PdPtNi3GeSi3 (Pm, no. 6) / WC / calculated band-gap energy 0.00 eV
In2SeS (P-3m1), neutral In vacancy (next to 1 In and 3 Se), 32-atom cell / rev-vdW-DF2 (remark: doubtful: the cell isn't fully relaxed) / total magnetization of the cell 0.888 μ_B / largest on-site spin moment 0.159 μ_B